MACE-MPA-0 (machine-learned potential) gives tetragonal Ba2ZrTiN4 [P4mm] an atomic volume of 18 Å³ per atom.
PET-MAD-S 1.6 (machine-learned potential) gives trigonal MgAu2ZnIn [P3m1] a lowest zone-centre optic mode frequency (negative when imaginary) of 55.01 cm⁻¹.
DFT-PBEsol gives cubic NiSe [Fm-3m] a mass density of 7.778 g/cm3, an average distance from each atom to its closest neighbor of 2.449 Å, a cell parameter a of 4.899 Å and an average distance from the Se site to its 6 nearest neighbors of 2.449 Å. As measured, NiSe (phase not stated) has a density of 7.2 g/cm³ (300 K).
PET-OMAD-S+D3(BJ) (machine-learned potential) predicts that tetragonal K2TeBr4I2 [I4/mmm] has an atomic volume of 34 Å³ per atom.